DFT results

According to DFT (PBEsol), titanium atoms randomly occupying aluminum lattice sites in CuAl2 [I4/mcm] (2.9 defects per 100 lattice sites, i.e. 4% of the Al sublattice) has a d_min(Ti–Ti) of 3.43 Å, a d_min(Ti–Cu) of 2.61 Å, a d_min(Ti–Al) of 2.64 Å, a d_min(Cu–Cu) of 2.36 Å, a d_min(Cu–Al) of 2.45 Å and a d_min(Al–Al) of 2.62 Å.